DFT results

At the r²SCAN level, Rb2CeW3O12 in R-3m, No. 166 shows a hole effective mass in the ab plane of 4.3 m_0 and a c-axis hole effective mass of 1.6 m_0.
According to r²SCAN+rVV10, Sr2Bi3 in Pnna has a ΔE_f of -0.85 eV per atom.